| compound | symmetry | case | functional | result |
|---|---|---|---|---|
| gaseous Ti(CF3)Cl3⁻ | - | doublet, anion of: trichloro(trifluoromethyl)titanium | ωB97X-D3(BJ) | Ti–C separation 2.177 Å; shortest central atom–ligand distance d(Ti–Cl) 2.263 Å; longest Ti–Cl distance from the central atom to a ligand 2.281 Å; narrowest C–Ti–Cl angle 101 °; largest angle subtended at Ti by C and Cl 106 °; smallest angle between two Ti–Cl bonds at the same Ti atom 108 ° |
| encounter complex for gas-phase conversion of Ti(CH₃)Cl₃ and AlH₃ into TiHCl₃ and AlH₂(CH₃) by ligand exchange | - | spin singlet | ωB97X-D3(BJ) | interatomic distance R(Ti-C) for the bond cleaved during the reaction 2.04 Å; Mayer bond order of the reaction's scissile Ti–C bond 1.19; interatomic distance R(Al-H) for the bond cleaved during the reaction 1.70 Å; Mayer bond order of the reaction's scissile Al–H bond 0.42; r(Ti–H) for the bond made in the reaction 1.80 Å; MBO of the Ti–H bond that forms in the reaction 0.52 |
| gaseous TiMeCl3⁺ | - | doublet, cation of: trichloro(methyl)titanium | ωB97X-D3(BJ) | Ti–C separation 2.362 Å; distance from central Ti to ligand Cl 2.112 Å; ∠C–Ti–Cl 104 °; θ_Cl-Ti-Cl 114 ° |
| intermediate in the gas-phase ligand-exchange reaction Ti(CH₃)Cl₃ + AlH₃ → TiHCl₃ + AlH₂(CH₃) | - | spin multiplicity 1, containing both the breaking and the forming bonds | ωB97X-D3(BJ) | interatomic distance R(Ti-C) for the bond cleaved during the reaction 2.22 Å; Mayer bond order of the reaction's scissile Ti–C bond 0.74; interatomic distance R(Al-H) for the bond cleaved during the reaction 1.65 Å; Mayer bond order of the reaction's scissile Al–H bond 0.46; r(Ti–H) for the bond made in the reaction 1.83 Å; MBO of the Ti–H bond that forms in the reaction 0.47 |
| Ir | #225 | Ti_Ir-C_i pair, supercell with 108 lattice sites | r²SCAN | Ti–C distance in the lowest-energy configuration found 2.14 Å |
| gaseous Ti(iPr)Cl3⁻ | - | doublet, anion of: trichloro(isopropyl)titanium | ωB97X-D3(BJ) | distance from central Ti to ligand C 2.092 Å; shortest central atom–ligand distance d(Ti–Cl) 2.303 Å; longest Ti–Cl distance from the central atom to a ligand 2.315 Å; narrowest C–Ti–Cl angle 99 °; largest angle subtended at Ti by C and Cl 107 °; smallest angle between two Ti–Cl bonds at the same Ti atom 109 ° |
| gaseous Ti(iPr)Cl3⁺ | - | doublet, cation of: trichloro(isopropyl)titanium | ωB97X-D3(BJ) | distance from central Ti to ligand C 2.257 Å; distance from central Ti to ligand Cl 2.121 Å; narrowest C–Ti–Cl angle 102 °; largest angle subtended at Ti by C and Cl 109 °; smallest angle between two Ti–Cl bonds at the same Ti atom 111 °; θ_max(Cl–Ti–Cl) 115 ° |
| gaseous Ti(CH3)Cl3 | - | - | PBE0-D3(BJ) | Ti-L bond length (L = C donor atom, central Ti) 2.02 Å; Ti-L bond length (L = Cl donor atom, central Ti) 2.177 Å; intrinsic atomic orbital (IAO) charge on the central Ti 1.25 e; Bader charge on the central Ti 2.01 e |
| gaseous Ti(CH2SiMe3)Cl3⁻ | - | doublet, anion of: trichloro(trimethylsilylmethyl)titanium | ωB97X-D3(BJ) | distance from central Ti to ligand C 2.100 Å; shortest central atom–ligand distance d(Ti–Cl) 2.299 Å; longest Ti–Cl distance from the central atom to a ligand 2.306 Å; narrowest C–Ti–Cl angle 102 °; largest angle subtended at Ti by C and Cl 111 °; smallest angle between two Ti–Cl bonds at the same Ti atom 108 ° |
| gaseous Ti(nPr)(NMe2)3 | - | - | PBE0-D3(BJ) | Ti-C internuclear separation (center-ligand) 2.118 Å; Ti-N internuclear separation (center-ligand) 1.889 Å; IAO charge on the central Ti 1.31 e; Bader charge of the central Ti atom 2.05 e |
| gaseous TiMeCl | - | name: chloro(methyl)titanium | ωB97X-D3(BJ) | Ti–C separation 2.110 Å; Ti–Cl separation 2.253 Å; ∠C–Ti–Cl 134 ° |
| gaseous TiMe | - | - | PBE0-D3(BJ) | Ti-C internuclear separation (center-ligand) 2.107 Å; IAO charge on the central Ti 0.46 e; Bader charge of the central Ti atom 0.60 e |
| gaseous Ti(CH2SiMe3)Cl3 | - | name: trichloro(trimethylsilylmethyl)titanium | ωB97X-D3(BJ) | distance from central Ti to ligand C 1.981 Å; distance from central Ti to ligand Cl 2.182 Å; ∠C–Ti–Cl 106 °; smallest angle between two Ti–Cl bonds at the same Ti atom 112 °; θ_max(Cl–Ti–Cl) 114 ° |